{"compound": "pristine Ru(0001)", "system": "surface Ru atom (bonded to 9 Ru, and to Cl and Al of the adsorbate; level with the adsorbate-free surface's top heavy atom; one of 2 alike) beside intact adsorbed AlMeCl2, adsorption density 0.99 nm⁻²", "method": "PBEsol ΔSCF on r2SCAN+rVV10 geometries", "remark": "its lab check passed, but had no case like this; at best metastable, as a reacted form is lower", "core-level Ru 3d5/2 binding energy (from the Fermi level, calibrated to one measured line) [eV]": 279.81, "core-level Ru 3d5/2 binding-energy shift (relative to the substrate's own line) [eV]": -0.19}